ordered HgSe$_{0.75}$S$_{0.25}$ (P-43m) was studied in DFT (PBEsol), where its D$_{calc}$ equals 7.911 g/cm3, its average nearest-neighbor distance equals 2.600 Å, its lattice parameter a equals 6.081 Å, its avg. distance from S to its 4 NNs equals 2.567 Å and its avg. distance from Se to its 4 NNs equals 2.656 Å. Within r2SCAN meta-GGA, sodium hexafluorophosphate (Fm-3m) (+1.5% biaxial strain in the (001) plane) is found to have a D$_{calc}$ of 2.366 g/cm3, an average nearest-neighbor distance of 1.694 Å, a shortest bond length from F to its first coordination sphere of 1.616 Å and a longest F bond length in the first coordination shell of 1.618 Å. As measured, unstrained NaPF6 (Fm-3m) has a density of 2.369 g/cm³ (298 K). Within DFT (PBEsol), ordered AlAs$_{0.5}$P$_{0.5}$ (P-4m2) (2 + 2 superlattice) is found to have a D$_{calc}$ of 3.057 g/cm3, an average nearest-neighbor distance of 2.409 Å, a lattice parameter a of 3.947 Å, a c of 11.15 Å, an avg. distance from P to its 4 NNs of 2.387 Å and an avg. distance from As to its 4 NNs of 2.445 Å. Within DFT (PBEsol), ordered Cs$_{0.25}$Li$_{0.75}$F (Pm-3m) is found to have a D$_{calc}$ of 2.877 g/cm3, an average nearest-neighbor distance of 2.550 Å, a lattice parameter a of 5.099 Å, an avg. distance from Li to its 6 NNs of 2.550 Å and an avg. distance from Cs to its 6 NNs of 2.550 Å. lithium fluoride (+3% uniaxial strain along [001]) was studied in DFT (PBEsol), where its D$_{calc}$ equals 2.645 g/cm3, its average nearest-neighbor distance equals 1.987 Å, its shortest bond length from F to its first coordination sphere equals 1.987 Å, its longest F bond length in the first coordination shell equals 2.062 Å and its mean transverse strain ε$_{trans}$ equals -0.709 %. In experiments on unstrained LiF (cubic, Fm-3m), the density is 2.63 g/cm³. Mg$_{2}$Ni$_{3}$N (R-3m) was studied in DFT (PBEsol), where its D$_{calc}$ equals 5.802 g/cm3, its average nearest-neighbor distance equals 2.305 Å, its lattice parameter a equals 4.822 Å, its c equals 10.18 Å and its ⟨d⟩ from the N site to its 6 NNs equals 2.194 Å. Within DFT (PBEsol), ZrPt$_{3}$ (P6$_{3}$/mmc) is found to have a D$_{calc}$ of 17.57 g/cm3, an average nearest-neighbor distance of 2.794 Å, a lattice parameter a of 5.655 Å, a c of 4.617 Å and a ⟨d⟩ from the Pt site to its 12 NNs of 2.825 Å. Within DFT (PBEsol), chalcopyrite lithium indium telluride is found to have a D$_{calc}$ of 4.826 g/cm3, an average nearest-neighbor distance of 2.746 Å, a lattice parameter a of 6.419 Å, a c of 12.59 Å and a ⟨d⟩ from the In site to its 4 NNs of 2.796 Å. Measurements on it find a density of 4.87 g/cm³ (tetragonal) and a = 6.398, c = 12.46 Å (chalcopyrite). Within DFT (PBEsol), zinc-blende aluminium phosphide (-1% biaxial strain in the (001) plane) is found to have a D$_{calc}$ of 2.374 g/cm3, an average nearest-neighbor distance of 2.361 Å, a shortest bond length from P to its first coordination sphere of 2.361 Å, a longest P bond length in the first coordination shell of 2.361 Å and a perpendicular strain ε$_{⊥}$ along the (001) normal of 1.024 %. Experiment gives unstrained AlP (F-43m) a density of 2.42 g/cm³. Li5Mg3 (Cmmm) was studied in DFT (PBEsol), where its D$_{calc}$ equals 1.121 g/cm3, its average nearest-neighbor distance equals 2.935 Å, its lattice parameter a equals 6.823 Å, its lattice parameter b equals 9.693 Å, its c equals 4.821 Å and its avg. distance from Mg to its 12 NNs equals 3.104 Å. Within DFT (PBEsol), CuScO2 (R-3m) is found to have a D$_{calc}$ of 5.536 g/cm3, an average nearest-neighbor distance of 2.162 Å, a lattice parameter a of 3.181 Å, a c of 14.43 Å and a ⟨d⟩ from the Cu site to its 6 NNs of 2.270 Å. ordered Hf$_{0.5}$Ti$_{0.5}$O$_{2}$ (I4$_{1}$/amd) was studied in DFT (PBEsol), where its D$_{calc}$ equals 6.713 g/cm3, its average nearest-neighbor distance equals 1.845 Å, its lattice parameter a equals 6.737 Å, its c equals 6.330 Å and its ⟨d⟩ from the Ti site to its 4 NNs equals 1.796 Å. Experiment gives Hf0.5Ti0.5O2 (Pbcn) a density of 7.21 g/cm³.